Within r2SCAN on r2SCAN+rVV10 geometries, the adsorbed product of the step OH* + NH3 → NH2* + H2O on hydroxylated (111) surface of bixbyite-type In<sub>2</sub>O<sub>3</sub> with a bridging OH coverage of 3.4 nm⁻² (at a coverage of 0.56/nm²) (remark: the product may have lower forms) is found to have an adsorbate-induced vacuum level shift relative to the adsorbate-free surface of -0.02 eV.
Within r2SCAN on r2SCAN+rVV10 geometries, reacted GaMe3 (split into C2H6Ga (on O) and CH3 (on Al)) on clean amorphous Al<sub>2</sub>O<sub>3</sub> surface (at a coverage of 0.90/nm²) (remark: one small patch, and a learned potential made the glass; other products may be lower) is found to have an adsorbate-induced vacuum level shift relative to the adsorbate-free surface of -0.19 eV.